Computed values

ordered Sr0.2Ca0.8O(010) (C2/m, no. 12), 5.1 Å thick layer by HLE16 -> ionization potential 3.9 eV
Hf3ZrIn3(0001) (P63/m, no. 176), 12.5 Å thick layer by PBEsol -> surface energy 1.4 J/m2
ZrSn4S7Se3 (P3m1), neutral S interstitial, 45-atom cell, from the pure elements by HSE06+D3(BJ) (remark: doubtful: it includes the strain energy of another functional's geometry) -> formation energy 0.7 eV
SrCaPb2Te4 (P2/m, no. 10) by HSE06 -> lattice constant a 8.006 Å, lattice constant b 4.621 Å, lattice constant c 8.040 Å, density 6.228 g/cm³, mean distance to the nearest neighbour 3.257 Å, mean distance from Pb to its 6 nearest neighbours 3.276 Å
Cs4CdHgTe4 (I222) by MACE-MPA-0+D3(BJ) (machine-learned potential) -> transverse speed of sound in a polycrystal 1.147 km/s, elastic Debye temperature 107.6 K
K4ZnSb2(11-20) (R-3m, no. 166), 11.9 Å thick layer by HSE12 (remark: doubtful: it includes the strain energy of another functional's geometry) -> surface energy 0.3 J/m2
BaInCrF6 (P3m1, no. 156), Cd replacing In (CdIn), on 1 of 6 sublattice sites by HSE06+SOC -> theoretical gap between filled and empty levels 1.742 eV, net spin moment of the cell 19 μB, largest spin moment on one atom 2.862 μB, largest orbital moment on one atom, in size 0.043 μB
Ga6P5As (P31m, no. 157), N replacing P (NP) (site 1 of 2), on 1 of 15 sublattice sites by mBEEF -> theoretical widest gap near the Fermi level 1.048 eV, theoretical gap between filled and empty levels 1.048 eV
LaAu2, (110) film, about 8 Å thick, with Pt for the outermost Au by PBEsol -> work function 3.6 eV
Ti3Rh4Au(10-10) (R-3m, no. 166), 5.0 Å thick layer by WC -> work function 4.0 eV
A15 Ta3Sn, Be replacing Sn (BeSn), dopant: Be, 12.5% by TASK (remark: doubtful: the average over energy may be far from the value at the Fermi level itself, and can even change the other way) -> density of states within about 0.4 eV of the Fermi level 0.896 states/eV per atom
CePdSb2 (P4/nmm, no. 129), neutral vacant Sb site (VSb) (4-fold site), 32-site supercell by r²SCAN -> mean outward shift of the defect site's first shell of neighbours -0.314 Å, largest shift of a host atom 0.316 Å